monoclinic MgZnTe2 (Cm), Cm ordered phase, 54% dissimilar pairs / DFT-PBE / total energy minus that of the Cm configuration in which 58% of pairs are unlike 3.152 meV per atom
CdZnO2 (Pmc21), P1 order with 67% unlike pairs / HSE06+D3(BJ) (remark: doubtful: it includes the strain energy of another functional's geometry) / total energy minus that of the Cm configuration in which 58% of pairs are unlike -18.42 meV per atom
monoclinic Sn4Se5S3 (Cm), Cm ordered phase, 50% dissimilar pairs / vdW-DF-C09 (remark: doubtful: it includes the strain energy of another functional's geometry) / total energy minus that of the Cm configuration in which 58% of pairs are unlike -0.796 meV per atom